First-principles data

Q: What does r²SCAN + spin-orbit coupling give for Ag₃AsS₄ [No. 218] (remark: The undoped crystal's own electrons and holes change the coefficient by 10 μV/K or more up to 10¹⁸ per cm³ at 600 K and up to 10¹⁹ at 900 K, and the second set's often at heavier doping and lower temperature too. Those values, of which some even have their sign reversed, hang on the gap, and on giving electrons and holes the same relaxation time. r2SCAN usually makes a gap too narrow. HSE06 gives these bands a gap of 1.38 eV)?
A: The undoped thermopower S at 600 K with relaxation time inversely proportional to the DOS is -546 uV/K and the undoped thermopower S at 900 K with relaxation time inversely proportional to the DOS is -354 uV/K.

Q: What does r²SCAN + spin-orbit coupling give for CuDyPb [No. 186] (remark: The undoped crystal's own electrons and holes change the coefficient by 10 μV/K or more up to 10²⁰ per cm³ at 300 K, up to 10²⁰ at 600 K and up to 10²¹ at 900 K, and the second set's often at heavier doping and lower temperature too. Those values, of which some even have their sign reversed, hang on the overlap, and on giving electrons and holes the same relaxation time. r2SCAN can close a real gap. In the DFT code and without spin-orbit coupling, HSE06 gives these bands no gap)?
A: The undoped thermopower S at room temperature with relaxation time inversely proportional to the DOS is 6 uV/K, the undoped thermopower S at 600 K with relaxation time inversely proportional to the DOS is 19 uV/K and the undoped thermopower S at 900 K with relaxation time inversely proportional to the DOS is 23 uV/K.